First-principles data

orthorhombic CsNiO2 (cesium nickel oxide) in Cmce | r2SCAN+U | formation enthalpy -1.20 eV/atom
orthorhombic NaLiMgAlBTe5 in C222_1 | B3LYP | formation enthalpy -0.72 eV/atom
Sb2TeSe2 in R3m | r2SCAN | formation enthalpy -0.23 eV/atom
SiC in R-3m | r2SCAN | formation enthalpy 0.55 eV/atom [experimental value: SiC (cubic, beta, F-43m): formation enthalpy -65.3 kJ/mol (298.15 K)]
AgPb2Ni2V3O12 in I41/acd | r2SCAN+U | formation enthalpy -1.85 eV/atom
hexagonal Mg-Ir-Ag compound Mg2IrAg in P6_3/mmc | r2SCAN | formation enthalpy 0.09 eV/atom
monoclinic NbTe2 in C2/m | r2SCAN+rVV10 | formation enthalpy -0.54 eV/atom
trigonal Nd4Cd15S21 (neodymium cadmium sulfide) in P31m | r2SCAN | formation enthalpy -1.18 eV/atom
rhombohedral HfTaCN in R3m | r2SCAN | formation enthalpy -1.25 eV/atom
rhombohedral MgNb4N4 (magnesium niobium nitride) in R-3m | r2SCAN | formation enthalpy -1.16 eV/atom
trigonal CdInPS in P3m1 | HSE06 | formation enthalpy -0.39 eV/atom
Rb3Au3Zn4 in P-3m1 | r2SCAN | formation enthalpy -0.24 eV/atom
triclinic CuCo3O7 (copper cobalt oxide) in P-1 | r2SCAN | formation enthalpy -1.01 eV/atom
trigonal Ge3SiO8 in P3_2 | r2SCAN | formation enthalpy -2.07 eV/atom
Zr3NbN2 in Amm2 | PBEsol | formation enthalpy -1.28 eV/atom
Mg4HfN4 in Cmcm | r2SCAN | formation enthalpy -1.14 eV/atom